First-principles data

When TlPrMo2O8 [Pbcn] is calculated with r2SCAN shifted to the HSE06 gap (remark: 4f levels left out), the energy at which direct absorption first reaches 1 per micrometre is 4.57 eV, the theoretical optical absorption onset relative to E$_{g}$ is 0.21 eV, the energy at which direct absorption first reaches 10 per micrometre is 4.65 eV, the linear absorption coefficient (direct transitions, 589 nm) is 0.00 per μm and the ideal solar cell efficiency for a 0.5 μm thick absorber with direct absorption only is 0.0 %.

When C12H10Br2N2 [P21/c] is calculated with r2SCAN+rVV10 shifted to the HSE06 gap, the energy at which direct absorption first reaches 1 per micrometre is 3.98 eV, the theoretical optical absorption onset relative to E$_{g}$ is 0.12 eV, the energy at which direct absorption first reaches 10 per micrometre is 4.08 eV, the linear absorption coefficient (direct transitions, 589 nm) is 0.00 per μm and the ideal solar cell efficiency for a 0.5 μm thick absorber with direct absorption only is 0.0 %.

When BaSiH6 [R-3m] is calculated with r2SCAN shifted to the HSE06 gap, the energy at which direct absorption first reaches 1 per micrometre is 4.18 eV, the theoretical optical absorption onset relative to E$_{g}$ is 1.45 eV, the energy at which direct absorption first reaches 10 per micrometre is 4.83 eV, the linear absorption coefficient (direct transitions, 589 nm) is 0.00 per μm and the ideal solar cell efficiency for a 0.5 μm thick absorber with direct absorption only is 0.0 %.

When C$_{6}$H$_{11}$Cl$_{2}$N$_{3}$O$_{10}$ [P$\bar{1}$] is calculated with r2SCAN+rVV10 shifted to the HSE06 gap, the energy at which direct absorption first reaches 1 per micrometre is 4.75 eV, the theoretical optical absorption onset relative to E$_{g}$ is 0.05 eV, the energy at which direct absorption first reaches 10 per micrometre is 4.88 eV, the linear absorption coefficient (direct transitions, 589 nm) is 0.00 per μm and the ideal solar cell efficiency for a 0.5 μm thick absorber with direct absorption only is 0.0 %.

When bismuth orthoniobate (BiNbO$_{4}$) [C2/c] is calculated with r2SCAN shifted to the HSE06 gap, the energy at which direct absorption first reaches 1 per micrometre is 3.99 eV, the theoretical optical absorption onset relative to E$_{g}$ is 0.66 eV, the energy at which direct absorption first reaches 10 per micrometre is 4.28 eV, the linear absorption coefficient (direct transitions, 589 nm) is 0.00 per μm and the ideal solar cell efficiency for a 0.5 μm thick absorber with direct absorption only is 0.1 %.

When double perovskite calcium magnesium tungstate is calculated with r2SCAN shifted to the HSE06 gap, the energy at which direct absorption first reaches 1 per micrometre is 5.00 eV, the theoretical optical absorption onset relative to E$_{g}$ is 0.13 eV, the energy at which direct absorption first reaches 10 per micrometre is 5.16 eV, the linear absorption coefficient (direct transitions, 589 nm) is 0.00 per μm and the ideal solar cell efficiency for a 0.5 μm thick absorber with direct absorption only is 0.0 %.

We ran r2SCAN+rVV10 shifted to the HSE06 gap on C$_{15}$H$_{9}$BrCrO$_{3}$ [P$\bar{1}$] and found that its energy at which direct absorption first reaches 1 per micrometre is 3.73 eV, its theoretical optical absorption onset relative to E$_{g}$ is 0.04 eV, its energy at which direct absorption first reaches 10 per micrometre is 3.81 eV, its linear absorption coefficient (direct transitions, 589 nm) is 0.00 per μm and its ideal solar cell efficiency for a 0.5 μm thick absorber with direct absorption only is 0.4 %.

We ran r2SCAN shifted to the HSE06 gap on C-type gallium metaphosphate and found that its energy at which direct absorption first reaches 1 per micrometre is 7.90 eV, its theoretical optical absorption onset relative to E$_{g}$ is 0.60 eV, its energy at which direct absorption first reaches 10 per micrometre is 8.73 eV, its linear absorption coefficient (direct transitions, 589 nm) is 0.00 per μm and its ideal solar cell efficiency for a 0.5 μm thick absorber with direct absorption only is 0.0 %.